Calculated properties

Calculations on Mn3Sn2 (Pnma) (+5.4% shear strain between [100] and [010]) with HSE06 (remark: doubtful) yield an energy relative to the unstrained cell of 6.956 meV/atom and a shear stress of 2.042 GPa.
Calculations on CuMn3 (No. 59) (uniaxial strain ε = -1.5% along [001]) with MACE-MPA-0 (machine-learned potential) yield an energy relative to the unstrained cell of 1.398 meV/atom and a uniaxial stress, positive in tension of -2.361 GPa.
With MACE-MPA-0+D3(BJ) (machine-learned potential), we obtain for CuAg3Zn2Si2S8 (P1) (+2% uniaxial strain along [010], other dimensions held) an energy relative to the unstrained cell of 2.337 meV/atom and a uniaxial stress, positive in tension of 1.872 GPa.
With r2SCAN, we obtain for Hg3ZnBeTe5 (No. 6) (ε_biax = -1% in the (001) plane) an energy relative to the unstrained cell of 1.623 meV/atom and a mean in-plane stress, positive in tension of -0.804 GPa.
With r2SCAN, we obtain for B2 IrAl (Pm-3m) (+0.75% uniaxial strain along [001]) an energy relative to the unstrained cell of 0.769 meV/atom and a uniaxial stress, positive in tension of 2.034 GPa.
Calculations on Li7Pt (No. 225) (+3% (001) biaxial strain, out-of-plane dimension fixed) with PBEsol yield an energy relative to the unstrained cell of 3.807 meV/atom and a mean in-plane stress, positive in tension of 1.636 GPa.
Calculations on Cs2SiS3 (No. 12) (uniaxial strain ε = +1% along [100]) with r2SCAN yield an energy relative to the unstrained cell of 0.197 meV/atom and a uniaxial stress, positive in tension of 0.234 GPa.
Calculations on C6H3I2NSe3 (No. 2) (uniaxial strain ε = +1.5% along [010]) with rVV10 yield an energy relative to the unstrained cell of 0.128 meV/atom and a uniaxial stress, positive in tension of 0.152 GPa.
With r2SCAN, we obtain for Al3GaN2P2 (No. 156) (ε_biax = -1.5% in the (11-20) plane) an energy relative to the unstrained cell of 5.436 meV/atom and a mean in-plane stress, positive in tension of -3.791 GPa.
With PBEsol, we obtain for In2Au2Sb (No. 164) (+2% (0001) biaxial strain, out-of-plane dimension fixed) an energy relative to the unstrained cell of 8.710 meV/atom and a mean in-plane stress, positive in tension of 2.805 GPa.
With PET-OMat-S (machine-learned potential), we obtain for SnCdCu2Se4 (No. 25) ([001], [010] shear strain component = +3%) an energy relative to the unstrained cell of 1.942 meV/atom and a shear stress of 0.813 GPa.
Calculations on YB6 (Pm-3m) (+1% biaxial strain in the (110) plane) with PET-OMat-S (machine-learned potential) yield an energy relative to the unstrained cell of 1.635 meV/atom and a mean in-plane stress, positive in tension of 2.654 GPa.
Calculations on YZnSn2 (P4/nmm) (+3.6% uniaxial strain along [100], other dimensions held) with PET-MAD-S 1.6 (machine-learned potential) yield an energy relative to the unstrained cell of 9.650 meV/atom and a uniaxial stress, positive in tension of 3.652 GPa.
Calculations on C9H5N (No. 2) (ε_biax = -1.5% in the (001) plane) with rVV10 yield an energy relative to the unstrained cell of 0.300 meV/atom and a mean in-plane stress, positive in tension of -0.335 GPa.
Calculations on AlGaSc2N4 (No. 82) (+3% axial strain along [110] at fixed cross-section) with r2SCAN yield an energy relative to the unstrained cell of 8.817 meV/atom and a uniaxial stress, positive in tension of 7.367 GPa.
Calculations on NiCoFe2B4 (No. 38) (ε_biax = +1% in the (010) plane) with PET-OMat-S (machine-learned potential) yield an energy relative to the unstrained cell of 2.190 meV/atom and a mean in-plane stress, positive in tension of 4.382 GPa.